First-principles data

Within r2SCAN, glaserite-type K3TmV2O8 (remark: 4f moments left out) is found to have a net magnetic moment of 0.00 μB/atom.
KNb3Sn2Bi2 (space group Fmmm) was studied in r2SCAN, where its net magnetic moment equals 0.00 μB/atom.
Within r²SCAN+rVV10, the magnesium tin telluride MgSnTe2 (space group P3m1) is found to have a net magnetic moment of 0.00 μB/atom.
Within r²SCAN+rVV10, Br4 Hf1 O1 Zr3 (space group R3m) is found to have a net magnetic moment of 0.00 μB/atom.
Within r2SCAN, InSn (space group P213) is found to have a net magnetic moment of 0.00 μB/atom.
Within rev-vdW-DF2, the strontium calcium nitride SrCaN (space group R3m) is found to have a net magnetic moment of 0.00 μB/atom.
the thorium ruthenium telluride ThRuTe (space group F-43m) was studied in r2SCAN, where its net magnetic moment equals 0.00 μB/atom.
the rubidium gold telluride RbAuTe (space group P-6m2) was studied in r²SCAN+rVV10, where its net magnetic moment equals 0.00 μB/atom.